{"compound": "As₂SSe₂", "system": "ultrathin sheet", "method": "PBEsol", "remark": "doubtful", "electron affinity [eV]": 4.30}
{"compound": "Nb3Te4", "space_group": "P63/m", "system": "(0001) surface, 7.3 Å film", "method": "PET-OMAD-S (machine-learned potential)", "surface energy [J/m2]": 0.88}
{"compound": "Mg2Zn2S3Se", "space_group": "P3m1", "system": "(11-20) surface, 9.9 Å film", "method": "optB88-vdW", "electron affinity [eV]": 3.33}
{"compound": "Mo", "space_group": "Im-3m", "system": "neutral N interstitial, 32-atom cell, from the pure elements", "method": "PET-OMat-S (machine-learned potential)", "defect formation energy [eV]": 0.36}
{"compound": "α-quartz SiO₂", "method": "PBEsol+U", "theoretical band gap [eV]": 5.74, "measured": "band gap = 9.0 eV (quartz, approximate)"}
{"compound": "Al₂SiO₅", "space_group": "Cmcm, no. 63", "method": "LDA", "remark": "doubtful: it includes the strain energy of another functional's geometry", "energy of formation [eV/atom]": -3.20, "measured": "Al2SiO5 (sillimanite, Pnma): formation enthalpy = -2587.8 kJ/mol (298 K, adjusted within uncertainties for consistency among polymorphs, calorimetry and phase equilibria)"}
{"compound": "BiSbSeTe₂", "space_group": "P1, no. 1", "system": "neutral Bi monovacancy (next to 1 Se and 5 Te), 30-atom supercell, elemental reference states", "method": "LDA", "defect formation energy [eV]": 1.75}
{"compound": "HfTa3C4", "space_group": "Pm-3m", "system": "neutral C vacancy (next to 2 Hf and 4 Ta), 32-atom cell, from the pure elements", "method": "r²SCAN", "defect formation energy [eV]": 1.02}
{"compound": "YScN2", "space_group": "C2/m", "method": "PBEsol", "volume [Å³/atom]": 12.7}
{"compound": "AgBiAsI", "space_group": "R3m", "system": "(11-20) surface, 10.4 Å film", "method": "PBE+D3(BJ)", "remark": "doubtful: it includes the strain energy of another functional's geometry", "surface energy [J/m2]": 0.44}
{"compound": "PbCdSSe", "space_group": "R3m", "system": "(11-20) surface, 8.3 Å film", "method": "PBE", "theoretical band gap [eV]": 1.70}
{"compound": "NiCuAl", "space_group": "P3m1, no. 156", "system": "(112̄0) slab, film 6.6 angstroms in thickness", "method": "PBEsol", "density of states within about 0.2 eV of the Fermi level [states/eV per atom]": 0.781}
{"compound": "Sn2S3Se", "space_group": "Imm2", "system": "(110) surface, 10.5 Å film", "method": "PW91", "remark": "doubtful: it includes the strain energy of another functional's geometry", "surface energy [J/m2]": 0.30}
{"compound": "MgZnO₂", "space_group": "P3m1, no. 156", "system": "Cu incorporated on the Zn sublattice, site fraction 1/9", "method": "PBE", "substitution energy [eV]": 2.59}
{"compound": "β-Ge₃N₄", "system": "neutral N monovacancy (site 2 of 2), periodic cell with 28 atoms", "method": "PBE", "remark": "doubtful", "net spin moment of the cell [μB]": 0.388, "largest spin moment on one atom [μB]": 0.044}
{"compound": "Si₂CGe", "space_group": "R3m, no. 160", "system": "(112̄0) slab, film 3.5 angstroms in thickness", "method": "PBE", "ionization energy [eV]": 5.00}
{"compound": "Cr₃B₄", "space_group": "Immm, no. 71", "system": "(100) slab, film 4.4 angstroms in thickness", "method": "MACE-MPA-0 (machine-learned potential)", "surface energy [J/m2]": 3.50}
{"compound": "Al₃GaAs₄", "space_group": "P4̄3m, no. 215", "method": "GFN1-xTB (tight binding)", "transverse speed of sound in a polycrystal [km/s]": 2.592, "elastic Debye temperature [K]": 306.9}
{"compound": "CrB-type CaSi", "system": "(001) slab, film 5.8 angstroms in thickness", "method": "revPBE+D3(BJ)", "work function [eV]": 3.42}
{"compound": "In₂PSb", "system": "(112̄0)-cut slab, approximately 9 Å thick, {110} in cubic notation, with bismuth replacing the outermost antimony", "method": "PBEsol", "theoretical smallest direct gap [eV]": 0.873}
{"compound": "MgCdSi₂As₄", "space_group": "I4̄, no. 82", "method": "PBE", "remark": "doubtful: it includes the strain energy of another functional's geometry", "energy of mixing from MgSiAs2 and CdSiAs2 in the I-42d structure [meV/atom]": -1.756}
{"compound": "SnMoS₂Se₂", "space_group": "Pm, no. 6", "method": "PBE+D3(BJ)", "density of states within about 0.2 eV of the Fermi level [states/eV per atom]": 0.364}
{"compound": "GeSiO₄", "space_group": "Cmmm, no. 65", "system": "(010) slab, film 12.4 angstroms in thickness", "method": "PBE", "surface energy [J/m2]": 0.89}
{"compound": "Ge₃SnSi₂N₈", "space_group": "Pm, no. 6", "method": "GLLB-SC", "mean electron mass [m_e]": 0.31}